Simulation summary

rev-vdW-DF2//r²SCAN+rVV10 run on Ge(111) surface with H termination, neutral S atom on Ge's site, in-plane supercell area 1.25 nm² (remark: r2SCAN+rVV10 missed its lab check; includes a rearrangement of the surface) finished: segregation energy from the eighth atomic layer to the second atomic layer (negative if favourable) = -0.55 eV, segregation energy from the eighth atomic layer to the third atomic layer (negative if favourable) = -0.01 eV, segregation energy from the eighth atomic layer to the fourth atomic layer (negative if favourable) = 0.01 eV